Computed values

r2SCAN+D4 predicts that tetragonal EuVO4 (space group I4_1/amd, tetragonal) has a spin magnetic moment of Eu of 5.93 μB.
HSE06 predicts that perovskite EuTiO3 (space group Pm-3m, cubic) has a spin magnetic moment of Eu of 6.82 μB.
BLYP gives EuPd2Si2 (space group I4/mmm) a spin magnetic moment of Eu of 6.70 μB.
PBEsol gives rock-salt EuS a spin magnetic moment of Eu of 6.66 μB.